Computed values

formula  case  functional  remark  effective coordination number in cation layer 1 (counted from the face with the higher vacuum level)  effective coordination number in cation layer 2 (counted from the face with the higher vacuum level)
slab model of the tetragonal Hf0.5Zr0.5O2 (101) surface (P42/nmc, free-standing, 5 cation layers)  alternating Hf/Zr planes, NH replacing O at a coverage of 4 per 45 Å² per side, indexed to a 3.6 × 3.6 × 5.2 Å cell  r2SCAN+rVV10  not checked against measurements; sensitive to the arrangement of H  5.8  6.3